Computed values

- Cs4RbCuSb2 (space group R-3m): PET-OMat-S (machine-learned potential) minimum optical phonon frequency ω<sub>min</sub> at the Γ point (imaginary modes negative) 25.95 cm^-1
- Al<sub>2</sub>V<sub>2</sub>O<sub>7</sub> (space group C2/c): MACE-MPA-0 (machine-learned potential) minimum optical phonon frequency ω<sub>min</sub> at the Γ point (imaginary modes negative) 63.14 cm^-1